[r2SCAN meta-GGA] Y2Cr2C3(100) surface [C2/m, #12], C termination above Y: workfunction = 4.3 eV
[r2SCAN meta-GGA] Nb2O3F3(0001) surface [R-3m, #166], a half layer of F termination above Nb: workfunction = 5.2 eV